Simulation summary

Compound, Symmetry, System, Functional, Remark, Result
In4P2BiSb, No. 25, "under uniaxial strain of -1.5% in the [100] direction, other dimensions fixed", DFT (r2SCAN), -, "energy relative to the unstrained cell 2.061 meV/atom; uniaxial stress, positive in tension -1.416 GPa"
rock-salt lead monosulfide, -, +0.5% biaxial strain parallel to (110), DFT-PBEsol, -, "energy relative to the unstrained cell 0.444 meV/atom; mean in-plane stress, positive in tension 0.569 GPa"
Be2F3I, No. 8, +1% [010] uniaxial strain, rev-vdW-DF2, -, "energy relative to the unstrained cell 0.482 meV/atom; uniaxial stress, positive in tension 1.020 GPa"
CrLa2MgO6, No. 148, -0.8% biaxial strain parallel to (0001), MACE-MPA-0 (machine-learned potential), -, "energy relative to the unstrained cell 1.578 meV/atom; mean in-plane stress, positive in tension -2.616 GPa"
Hf3PbO, Cmcm, "-3% biaxial strain in the (010) plane, other dimensions held", DFT (r2SCAN), doubtful, energy relative to the unstrained cell 33.16 meV/atom
titanite-type CaGe2O5, No. 15, +2.4% biaxial strain parallel to (100), DFT-PBEsol, -, "energy relative to the unstrained cell 11.51 meV/atom; mean in-plane stress, positive in tension 6.819 GPa"
ordered Ga0.75Al0.125In0.125As0.875Sb0.125, No. 8, -1.5% [001] uniaxial strain, DFT-PBEsol, -, "energy relative to the unstrained cell 1.741 meV/atom; uniaxial stress, positive in tension -1.491 GPa"
SnAg2S2Te, No. 36, +1% [100] uniaxial strain, DFT (r2SCAN), -, "energy relative to the unstrained cell 0.312 meV/atom; uniaxial stress, positive in tension 0.406 GPa"
PdCo4Fe3, No. 6, -0.75% biaxial strain parallel to (001), EAM (force field), -, "energy relative to the unstrained cell 0.520 meV/atom; mean in-plane stress, positive in tension -0.915 GPa"
Ga2S3 (digallium trisulfide), No. 8, "under uniaxial strain of +1.6% in the [001] direction, other dimensions fixed", DFT (r2SCAN), -, "energy relative to the unstrained cell 0.631 meV/atom; uniaxial stress, positive in tension 0.683 GPa"
In4NPSb2, R3m, -1.5% biaxial strain in the (0001) plane, MACE-MPA-0 (machine-learned potential), -, "energy relative to the unstrained cell 3.158 meV/atom; mean in-plane stress, positive in tension -1.189 GPa"
ordered Sn0.75Ge0.25O2, No. 47, -1% biaxial strain parallel to (010), PET-OMat-S+D3(BJ) (machine-learned potential), -, "energy relative to the unstrained cell 3.595 meV/atom; mean in-plane stress, positive in tension -5.021 GPa"
ordered CdS0.4Se0.6, No. 139, -3.6% [001] uniaxial strain, DFT (r2SCAN), -, "energy relative to the unstrained cell 10.67 meV/atom; uniaxial stress, positive in tension -4.412 GPa"
Cd2Zn3S3Se2, R3m, +0.8% uniaxial strain along [0001], Stillinger-Weber (force field), -, "energy relative to the unstrained cell 0.536 meV/atom; uniaxial stress, positive in tension 0.916 GPa"
Ta6V2HfC6, No. 71, -3.6% biaxial strain parallel to (010), PET-OMAD-S (machine-learned potential), -, "energy relative to the unstrained cell 50.38 meV/atom; mean in-plane stress, positive in tension -19.23 GPa"
Al2ScLaO6, No. 164, +1.5% [11-20] uniaxial strain, PET-OMat-S (machine-learned potential), -, "energy relative to the unstrained cell 0.979 meV/atom; uniaxial stress, positive in tension 1.724 GPa"
chalcopyrite CuBSe2, -, +1% biaxial strain parallel to (100), PET-OMat-S (machine-learned potential), -, "energy relative to the unstrained cell 1.407 meV/atom; mean in-plane stress, positive in tension 1.302 GPa"
Rb2SiSb2, No. 72, +1% biaxial strain parallel to (010), r²SCAN+D3(BJ)-ATM, -, "energy relative to the unstrained cell 1.181 meV/atom; mean in-plane stress, positive in tension 0.480 GPa"
SnVW2S8, No. 44, -1.5% biaxial strain parallel to (010), HSE06+D3(BJ), -, "energy relative to the unstrained cell 5.884 meV/atom; mean in-plane stress, positive in tension -3.655 GPa"
AuSrO2, No. 12, -1% [010] uniaxial strain, DFT-PBEsol, -, "energy relative to the unstrained cell 0.811 meV/atom; uniaxial stress, positive in tension -1.498 GPa"
In2Sc3YN6, No. 38, -3.6% biaxial strain parallel to (001), DFT (r2SCAN), -, "energy relative to the unstrained cell 40.51 meV/atom; mean in-plane stress, positive in tension -14.43 GPa"
InTe (indium(II) telluride), No. 225, +1.2% [111] uniaxial strain, PET-OMAD-S (machine-learned potential), -, "energy relative to the unstrained cell 0.490 meV/atom; uniaxial stress, positive in tension 0.454 GPa"
C3Si, No. 51, +1.5% biaxial strain parallel to (001), DFT (r2SCAN), -, "energy relative to the unstrained cell 6.826 meV/atom; mean in-plane stress, positive in tension 9.001 GPa"
Na2CrO4 (sodium chromate(VI)), No. 148, +1% biaxial strain parallel to (0001), DFT-PBEsol, -, "energy relative to the unstrained cell 0.586 meV/atom; mean in-plane stress, positive in tension 0.615 GPa"